Crystal & Symmetry & Case & Functional & Result \\
\hline
Sr3Si2 & P43212 & (001) surface & r²SCAN & γ$_{surf}$ 0.75 J/m2 \\
LiNiMnO4 & Imma & - & r2SCAN+U & incompressibility 139 GPa \\
BiKGeTe$_3$ & P3m1, no. 156 & - & r²SCAN & theoretical density 5.77 g/cc; energy above the convex hull of competing phases 47 meV per atom; energy of cohesion 2.77 eV/atom \\
ordered Mg$_{0.25}$Cd$_{0.75}$S & P$\bar{4}$3m, no. 215 & Li$_{\mathrm{Mg}}$ & the study of a defect (r2SCAN+rVV10, along one configuration coordinate) & defect luminescence FWHM at 300 K 0.46 eV; Huang–Rhys parameter S of the defect center 32.7 \\
SnCu$_2$Li & P6$_3$/mmc, no. 194 & (10$\bar{1}$0) surface plane & PBEsol & work function φ 3.31 eV \\
Gd2Zn6Ge3 & P-62m & - & r²SCAN & magnetic moment per atom 0.00 μB/atom \\
V$_5$SiC$_2$ & I4/mcm, no. 140 & - & r²SCAN & E$_f$ -0.61 eV/atom \\
ordered In$_{0.125}$Al$_{0.875}$N & Cm, no. 8 & - & r²SCAN & magnetic moment per atom 0.00 μB/atom \\
HgCu$_2$SiTeS$_3$ & Cm, no. 8 & Fe$_{\mathrm{i}}$ & the study of a defect (r2SCAN, against HSE06's band edges) & defect formation energy for a midgap Fermi level, minimized over the allowed atomic chemical potentials 1.59 eV; interstitial formation energy at mid-gap (elemental reference) 1.30 eV \\
WGdO$_4$Cl & C2/m, no. 12 & - & a search for hops corrected in HSE06 (with a learned potential, which alone relaxed some or all structures) & E$_m$ (Cu_i, lowest-barrier path, HSE06) 0.692 eV \\
skutterudite Co$_2$Ge$_3$S$_3$ & - & - & r²SCAN & magnetic moment per atom 0.00 μB/atom \\
HfAl$_7$Ag$_8$Te$_{16}$ & I$\bar{4}$, no. 82 & - & PBEsol & theoretical density 5.61 g/cc; energy above the convex hull of competing phases 69 meV per atom; DOS at E$_F$ 0.08 per eV per atom \\
LaKO$_2$ & R$\bar{3}$m, no. 166 & - & r²SCAN & G-modulus 39 GPa; Young's modulus 98 GPa \\
Mo$_2$ZrO$_8$ & Pmn2$_1$, no. 31 & - & r²SCAN & G-modulus 26 GPa; Young's modulus 68 GPa \\
Y$_2$Sr$_2$O$_5$ & C2/m, no. 12 & - & r²SCAN & theoretical density 4.98 g/cc; energy above the convex hull of competing phases 55 meV per atom; energy of cohesion 6.31 eV/atom \\
Cu$_{20}$O$_{40}$As$_7$S & P1, no. 1 & - & r2SCAN+U & theoretical density 5.21 g/cc; energy above the convex hull of competing phases 21 meV per atom; DOS at E$_F$ 0.17 per eV per atom \\